First-principles data

With r²SCAN, we obtain for GaAl2N3 (Cc) a wavenumber of the most intense infrared band of 627 1/cm, an IR intensity of the most intense mode of 1377 km/mol, a total intensity of the IR-active modes of 5862 km/mol and a wavenumber of the highest-lying longitudinal polar phonon of 866 1/cm.
Calculations on BaFe2O4 (Cmc21) with r2SCAN+U and HSE06 yield a wavenumber of the most intense infrared band of 609 1/cm, an IR intensity of the most intense mode of 1005 km/mol, a total intensity of the IR-active modes of 4490 km/mol and a wavenumber of the highest-lying longitudinal polar phonon of 800 1/cm.